{"compound": "pristine W(110)", "system": "reaction [C5H14NSi]* + Si2Cl6 → Cl* + [C5H14NSi]Si(SiCl3)Cl2* at a full inhibitor layer of (dimethylamino)trimethylsilane (bound by SiMe3(NMe2) → SiC5H14N* + ½ H2; 2.0 per nm²), 1.48 nm² cell", "method": "r²SCAN+rVV10", "remark": "not checked against measurements; an unconfirmed saddle", "transition-state energy (relative to the separated reactants) [eV]": 0.55, "activation barrier (from the adsorbed state) [eV]": 1.02}
{"compound": "a-Si3N4 with an areal density of 4.3 per nm² for NH2 and 4.3 per nm² for NH", "system": "reaction N-H* + Ru(cymene)(chd) → N-Ru(cymene)(chd·H)* (Ru(cymene)(chd) = (1,3-cyclohexadiene)(p-cymene)ruthenium) at a full inhibitor layer of acetylacetone (enol) (bound by Hacac + NH2* → C5H7O2* + NH3; 3.4 per nm²), 1.16 nm² cell", "method": "r²SCAN+rVV10", "remark": "not checked against measurements; from a constrained structure, not a true saddle; its edge-sharing tetrahedra may be unusually reactive; one patch of a glass that a learned potential made; the slab has a lower form", "transition-state energy (relative to the separated reactants) [eV]": 5.13, "activation barrier (from the adsorbed state) [eV]": 5.95, "shift of the transition-state energy by the inhibitor (inhibited less uninhibited surface, each at its best site) [eV]": 4.49}
{"compound": "non-crystalline SiCN hydrogenated to 39 at.% H (cell formula Si36N22C28H54)", "system": "reaction Si-N + H2 → Si-H + H-N of one molecule with one Si-N bond, at one 1.73 Å bond picked as typical, with the attacked Si bonded to 2 N and 2 C, and the leaving N to 1 H and 2 Si at angles of 121° and 123° to the bond", "method": "r²SCAN on r²SCAN+rVV10 geometries", "remark": "barely checked against measurements; the glass is a bond-switching model; probably about 0.2 eV too low, to judge by coupled cluster on molecules", "transition-state energy (relative to the free gas and the empty glass) [eV]": 2.32, "activation barrier (from the molecule's lowest state beside the bond) [eV]": 2.29}
{"compound": "a-SiO2 with an OH site density of 4.1 sites/nm²", "system": "reaction O-[C6H15Si]* + Ru(EtCp)2 → O-Ru(EtCp)* + [C6H15Si]EtCp (Ru(EtCp)2 = bis(ethylcyclopentadienyl)ruthenium) at a full inhibitor layer of butyl(dimethylamino)dimethylsilane (bound by SiMe2(nBu)(NMe2) + H* → SiC6H15* + C2H7N; 2.1 per nm²), less one molecule per cell,, 1.45 nm² cell", "method": "rev-vdW-DF2//r²SCAN+rVV10", "remark": "not checked against measurements; a higher saddle may lie on the way; from a constrained structure, not a true saddle; one patch of a glass that a learned potential made; the slab has a lower form", "transition-state energy (relative to the separated reactants) [eV]": 3.04, "activation barrier (from the adsorbed state) [eV]": 4.04}